DFT results

With r2SCAN meta-GGA, we obtain for ordered Cs₁.₅K₀.₅LiPO₄ (P1) a magnetic moment of 0.0 μB per atom.

Calculations on CuAu-ordered Ga₀.₅Al₀.₅As (P4̄m2) with r²SCAN+rVV10 yield a magnetic moment of 0.0 μB per atom.

With r²SCAN+rVV10, we obtain for HfCs₁₂SiTe₂F₁₆ (P4/mmm) a magnetic moment of 0.0 μB per atom.

Calculations on RhCr₂GaO₆ (R3) with HSE06 hybrid DFT yield a magnetic moment of 0.0 μB per atom.